| Formula | Symmetry | Case | Method | Remark | Result |
|---|---|---|---|---|---|
| LaSc2Ga2 | I4/mmm | neutral La vacancy, 25-atom cell | r2SCAN | - | DOS near EF (about ±0.4 eV) 0.989 states/eV per atom |
| tetragonal Sr2PdPt3Sb4 | P-4m2 | neutral Sb-on-Sr antisite, 30-atom cell | HSE06 | - | DOS near EF (about ±0.4 eV) 0.367 states/eV per atom |
| Fe4SeS5 | C2 | - | r2SCAN | - | DOS near EF (about ±0.4 eV) 0.703 states/eV per atom; ΔE_mix vs. R-3c Fe2Se3 and R-3c Fe2S3 8.841 meV atom⁻¹ |
| LaCu2O4 | I41/a | neutral Cu vacancy, 28-atom cell | PBEsol | - | DOS near EF (about ±0.4 eV) 0.305 states/eV per atom; spin polarisation in the vicinity of the Fermi level 9.91 %; total magnetic moment per cell 0.886 μB; largest on-site spin moment 0.219 μB |
| cubic La4Rh3 | I-43d | neutral La vacancy, 28-atom cell | PBEsol | - | DOS near EF (about ±0.4 eV) 0.686 states/eV per atom |
| cubic ScZr3O | Pm-3m | Ti incorporated on the Sc sublattice, 1 in 8 | r²SCAN-L | - | DOS near EF (about ±0.4 eV) 0.936 states/eV per atom |
| Ti2Ir3Rh3 | P-6m2 | neutral Rh vacancy, 24-atom cell | r²SCAN+rVV10 | - | DOS near EF (about ±0.4 eV) 0.785 states/eV per atom |
| TiNbCSn | P-6m2 | Pb substituting for Sn (next to 6 Nb and 6 Sn), 1 in 8 | r2SCAN | - | DOS near EF (about ±0.4 eV) 0.521 states/eV per atom |
| MnP-type WP | Pnma | - | OFR2 | - | DOS near EF (about ±0.4 eV) 0.462 states/eV per atom |
| orthorhombic RhCo6Ni2Al3 | Fmmm | neutral Al vacancy (next to 8 Co, 3 Ni and 1 Rh), 36-atom cell | r2SCAN | - | DOS near EF (about ±0.4 eV) 0.729 states/eV per atom; spin polarisation in the vicinity of the Fermi level -55.83 %; total magnetic moment per cell 35.61 μB; largest on-site spin moment 1.989 μB |
| orthorhombic ScAuGa | Pnma | - | PBEsol | - | DOS near EF (about ±0.4 eV) 0.553 states/eV per atom |
| 1T-HfTe2 | P-3m1 | - | r²SCAN+rVV10 | doubtful | DOS near EF (about ±0.4 eV) 0.183 states/eV per atom |
| cubic ordered Ta0.4375Nb0.5625 | Pm-3m | neutral Ta vacancy (site 1 of 3), 32-atom cell | r²SCAN-L | - | DOS near EF (about ±0.4 eV) 1.231 states/eV per atom |
| La5P4S | C2/m | As substituting for P (site 1 of 2), 1 in 12 | HSE06 | - | DOS near EF (about ±0.4 eV) 0.190 states/eV per atom |
| cubic Hf6PdSb | Pm-3 | - | HISS | - | DOS near EF (about ±0.4 eV) 0.648 states/eV per atom |
| rhombohedral Y4Cu2ZnGa | R-3m | Ge incorporated on the Ga sublattice, 1 in 4 | HSE06 | - | DOS near EF (about ±0.4 eV) 0.538 states/eV per atom |